[optB88-vdW] tetragonal ordered Ba₀.₅Ca₀.₅HfO₃ (P4mm, No. 99), P4mm order with 67% unlike pairs (remark: doubtful: it includes the strain energy of another functional's geometry): energy relative to the I4mm order = -1.203 meV/atom
[r2SCAN+rVV10] orthorhombic YSc₂In₂N₅ (Cmmm, No. 65) (remark: doubtful: it includes the strain energy of another functional's geometry): energy relative to the I4mm order = 3.265 meV/atom